{"compound": "Ag4Au4Al", "space_group": "#8", "method": "AM05", "density of electronic states g(E) within roughly 0.4 eV on either side of the Fermi level [states/eV per atom]": 0.297}
{"compound": "Mn2PtNi9", "space_group": "#65", "system": "Pt_{Ni}⁰ (site 4 of 4), vs. pure elements, 24 atoms/cell", "method": "DFT (r2SCAN)", "defect formation enthalpy ΔH_f [eV]": -0.19}
{"compound": "Sc2RuZn2", "space_group": "I4/mmm", "system": "Mg substituting for Zn, 1 in 10", "method": "DFT (r2SCAN)", "density of electronic states g(E) within roughly 0.4 eV on either side of the Fermi level [states/eV per atom]": 0.349}
{"compound": "AuSnBi", "space_group": "#216", "system": "Bi_{Sn}⁰, vs. pure elements, 24 atoms/cell", "method": "DFT (r2SCAN)", "defect formation enthalpy ΔH_f [eV]": 0.02}
{"compound": "SrCu2SiS4(1 0 0) slab", "space_group": "#121", "system": "6.1 Å slab", "method": "r2SCAN+SOC", "remark": "doubtful: it includes the strain energy of another functional's geometry", "surface energy γ [J/m2]": 0.41}
{"compound": "CaMn2NAs", "space_group": "#63", "system": "Va_{N}⁰, 30 atoms/cell", "method": "hybrid DFT (HSE06)", "calculated largest gap near E_F [eV]": 1.233, "calculated E_gap (HOMO-LUMO) [eV]": 0.000}
{"compound": "Pt8Au", "space_group": "#139", "system": "Au_{Pt}⁰ (next to 1 Au and 11 Pt), 27 atoms/cell", "method": "r2SCAN+SOC", "density of electronic states g(E) within roughly 0.4 eV on either side of the Fermi level [states/eV per atom]": 1.226}
{"compound": "Mg4As3", "space_group": "#220", "system": "Ag_{Mg}, 1-in-16 replacement", "method": "PBEsol+SOC", "ΔE_sub [eV]": 0.72}
{"compound": "InGa2AlAs4", "space_group": "Pmm2", "method": "OFR2", "calculated largest gap near E_F [eV]": 0.641, "calculated E_gap (HOMO-LUMO) [eV]": 0.641}
{"compound": "MgZnO2(1 0 0) slab", "space_group": "#59", "system": "9.0 Å slab", "method": "DFT (LDA)", "remark": "doubtful: it includes the strain energy of another functional's geometry", "surface energy γ [J/m2]": 2.41}
{"compound": "TaNb2WC3", "space_group": "#160", "system": "Va_{Ta}⁰, vs. pure elements, 28 atoms/cell", "method": "DFT-PBEsol", "defect formation enthalpy ΔH_f [eV]": 4.27}
{"compound": "D03 Fe3Ge", "system": "Na_{Fe} (next to 4 Fe and 4 Ge), 1-in-24 replacement", "method": "PBEsol+DMFT", "largest long-lived d-shell local moment in the paramagnetic state [Bohr magnetons]": 2.445, "largest equal-time local magnetic moment of any d shell [Bohr magnetons]": 2.674}
{"compound": "TiTaNb6", "space_group": "#38", "system": "Va_{Ta}⁰, vs. pure elements, 32 atoms/cell", "method": "PET-OMAD-S (machine-learned potential)", "defect formation enthalpy ΔH_f [eV]": 2.49}
{"compound": "YNi4Sn6(0 0 1) slab", "space_group": "#121", "system": "9.3 Å slab", "method": "DFT (LDA)", "surface energy γ [J/m2]": 0.79}
{"compound": "MnFe2Al3", "system": "(101) film, about 8 Å thick ({310} on the underlying cubic axes), with In for the outermost Al", "method": "DFT-PBEsol", "remark": "doubtful", "near-E_F spin polarization [%]": -52.58}
{"compound": "Ti2Cu3Si", "space_group": "#194", "method": "DFT-PBEsol", "density of electronic states g(E) within roughly 0.4 eV on either side of the Fermi level [states/eV per atom]": 0.781, "near-E_F spin polarization [%]": 9.52, "G_VRH [GPa]": 91.43, "Hill Young's modulus E_H [GPa]": 231.3, "elastic stiffness c11 [GPa]": 288.1, "elastic stiffness c12 [GPa]": 107.3}
{"compound": "Li3IrO4", "space_group": "#2", "method": "N12-SX", "remark": "doubtful", "calculated largest gap near E_F [eV]": 1.990}
{"compound": "AuInSb(11-20) slab", "space_group": "#156", "system": "12.2 Å slab", "method": "HSEsol", "calculated bandgap energy [eV]": 0.00}
{"compound": "TaNb5W2(1 0 0) slab", "space_group": "#139", "system": "11.4 Å slab", "method": "WC", "WF [eV]": 4.24}
{"compound": "Pb7SSe2Te4", "space_group": "P1", "system": "neutral Pb interstitial, 28-atom cell", "method": "DFT (r2SCAN)", "calculated largest gap near E_F [eV]": 0.241, "calculated E_gap (HOMO-LUMO) [eV]": 0.111}
{"compound": "lanthanum lutetium oxide(11-20) slab", "space_group": "#156", "system": "3.7 Å slab", "method": "HSE06@PBE", "ionisation energy [eV]": 5.75}
{"compound": "Ir6Zn3AlGa2", "space_group": "#65", "method": "DFT (r2SCAN)", "volume [Å3/atom]": 13.6}
{"compound": "H2InPO5(1 0 0) slab", "space_group": "#2", "system": "10.4 Å slab", "method": "WC", "remark": "doubtful: it includes the strain energy of another functional's geometry", "surface energy γ [J/m2]": 0.94}
{"compound": "Cd4ZnS5(11-20) slab", "space_group": "#160", "system": "8.1 Å slab", "method": "DFT-PBEsol", "surface energy γ [J/m2]": 0.40}